compound, case, theory, remark, defect charge q stable over the whole Si0.75Ge0.25 bandgap [e]
Si dangling bond (backed by two Si and one Ge) with added SH near the interface of HfO2/SiO2 on Si0.75Ge0.25(001) strained to Si, "0.5 Å inside Si0.75Ge0.25 from interface 1, the top Si0.75Ge0.25 (001) surface capped by SiO2", hybrid DFT (HSE06), one site in one model; shallow levels aren't counted; a lower structure may be missing; its depth differs with its charge, 0.00